Calculations on Fe2LaC2 (I4/mmm) ((001) biaxial strain, ε = +4.5%) with HSE06 (remark: without LO-TO splitting) yield a highest zone-center phonon frequency of 575 cm⁻¹.
Calculations on Zn3MgS4 (C2/m) (lattice fixed to that of MgCd3S4) with r2SCAN (remark: without LO-TO splitting) yield a highest zone-center phonon frequency of 289 cm⁻¹.
Calculations on AlGe2Sb (I-42d) (+0.8% biaxial strain in the (001) plane) with r2SCAN (remark: without LO-TO splitting) yield a highest zone-center phonon frequency of 363 cm⁻¹.
Calculations on PdCo4Fe (P3m1) with SevenNet-l3i5 (machine-learned potential) (remark: without LO-TO splitting) yield a highest zone-center phonon frequency of 357 cm⁻¹.
With LDA, we obtain for SnPd (P6_3/mmc) (lattice fixed to that of AuSn) (remark: without LO-TO splitting) a highest zone-center phonon frequency of 192 cm⁻¹.
With PBEsol, we obtain for SnCdPb3S5 (R3m) (+0.5% [0001] uniaxial strain) (remark: without LO-TO splitting) a highest zone-center phonon frequency of 241 cm⁻¹.
With PBEsol, we obtain for Zr2Co2Au (Immm) (remark: without LO-TO splitting) a highest zone-center phonon frequency of 280 cm⁻¹.
Calculations on Ba3NAs (P6_3/mmc) with PET-OMAD-S+D3(BJ) (machine-learned potential) (remark: without LO-TO splitting) yield a highest zone-center phonon frequency of 490 cm⁻¹.